First-principles data

Q: What does hybrid DFT (HSE06) give for the (001) orthorhombic AlCaGa₂ surface (Pnma) (film thickness 5.6 Å)?
A: The DOS within ~0.2 eV of E_F is 0.272 states/eV per atom.

Task: estimate the hybrid DFT (HSE06) result for the (112̄0) rhombohedral CoPt₃ surface (R3̄m) (film thickness 4.1 Å).
Answer: DOS within ~0.2 eV of E_F 0.303 states/eV per atom, spin polarisation of the electronic states near the Fermi level -20.94 % and highest spin moment of any atom 2.473 μ_B

Task: estimate the SCAN+rVV10 result for the (100) tetragonal AgRh₂Zr₂ surface (P4/mbm) (film thickness 3.7 Å) (remark: doubtful).
Answer: DOS within ~0.2 eV of E_F 0.693 states/eV per atom

Q: What does r2SCAN+D3(BJ) give for the (001) orthorhombic In₂MgSr₈ surface (Immm) (film thickness 16.1 Å)?
A: The DOS within ~0.2 eV of E_F is 0.598 states/eV per atom.

Q: What does DFT-PBEsol give for the (010) monoclinic C₂La₆N surface (C2/m) (film thickness 7.3 Å)?
A: The DOS within ~0.2 eV of E_F is 0.824 states/eV per atom.

Q: What does TM give for the (11-20) surface of SrNiCu2 (R-3m) (6.2 Å film)?
A: The DOS within ~0.2 eV of E_F is 0.663 states/eV per atom.

Q: What does DFT-PBEsol give for a (101) film of Mg2PdSn2 (about 9 Å thick (on the ordered crystal's own axes), with Cd for the outermost Mg)?
A: The DOS within ~0.2 eV of E_F is 0.242 states/eV per atom.

Q: What does DFT-PBEsol give for the (100) surface of Zr2PdZn2 (P4/mbm) (10.0 Å film)?
A: The DOS within ~0.2 eV of E_F is 0.803 states/eV per atom.

Task: estimate the r2SCAN+D3(BJ) result for a two-dimensional (2D) nanosheet of monoclinic NbTe₄Zr (C2/m) (2L).
Answer: DOS within ~0.2 eV of E_F 0.545 states/eV per atom

Task: estimate the hybrid DFT (HSE06) result for a (100)-oriented film of Cu₅Pd₇ (~7 Å thick ({10-10} of the parent hexagonal lattice)).
Answer: DOS within ~0.2 eV of E_F 0.344 states/eV per atom

Task: estimate the hybrid DFT (HSE06) result for the (110) surface of ZrAg5 (C2/m) (11.0 Å film).
Answer: DOS within ~0.2 eV of E_F 0.406 states/eV per atom

Task: estimate the DFT-PBEsol result for orthorhombic Mo₃V₃W₂ (Immm).
Answer: DOS within ~0.2 eV of E_F 0.536 states/eV per atom, Hill shear modulus 103.5 GPa, E_VRH 274.4 GPa, ν (Hill average) 0.326, longitudinal sound speed in the polycrystalline material 5.875 km/s and shear sound speed (polycrystalline) 2.988 km/s